ZnF2(110) slab with one more ZnF2 unit, added Zn atom (originally bonded to 5 F) carrying 1 OCH3 (the surface has 1 F fewer), 1.65 nm² cell by r²SCAN+rVV10 => net Bader charge on the Zn atom 1.44 e, overall QTAIM (Bader) charge of the ligands -0.60 e, Zn atom outward displacement 0.01 angstrom, minimum Zn-surface bond length 1.93 angstrom, number of bonds anchoring the zinc atom to the surface that remain 4